## RbGdCdSe3 in Cmcm, No. 63
r2SCAN+rVV10 results
total magnetic moment per atom: 0.00 μ_B/atom

## Cu5RuO4 in P2/m
DFT (r2SCAN) results
total magnetic moment per atom: 0.01 μ_B/atom

## ZnMn2SiS5 in I4/mmm, No. 139
r2SCAN+rVV10 results
total magnetic moment per atom: 0.00 μ_B/atom

## Mn3Ir5 in Cmmm
DFT (r2SCAN) results
total magnetic moment per atom: 0.26 μ_B/atom

## Y6Co13Cu5 in R-3m, No. 166
DFT (r2SCAN) results
remark: the magnetic order is undecided
total magnetic moment per atom: 0.65 μ_B/atom

## Ag2MnCO2F5 in P-1, No. 2
r2SCANh results
total magnetic moment per atom: 0.00 μ_B/atom

## HfSn3O5 in Pcca, No. 54
r2SCAN+rVV10 results
total magnetic moment per atom: 0.00 μ_B/atom

## Ag5(HF2)2F8 in C2/m
DFT (r2SCAN) results
remark: the magnetic order is undecided
total magnetic moment per atom: 0.05 μ_B/atom

## Mn8Ni6ZnGaSb8 in F-43m, No. 216
DFT (r2SCAN) results
total magnetic moment per atom: 1.54 μ_B/atom

## NaSbO(O2) in C2/m, No. 12
DFT (r2SCAN) results
total magnetic moment per atom: 0.00 μ_B/atom

## YFeO3 in R3c, No. 161
DFT (r2SCAN) results
total magnetic moment per atom: 0.00 μ_B/atom

## Ba6Ni3Sc2IrO18 in R-3m, No. 166
hybrid DFT (HSE06) results
remark: the magnetic order is undecided
total magnetic moment per atom: 0.00 μ_B/atom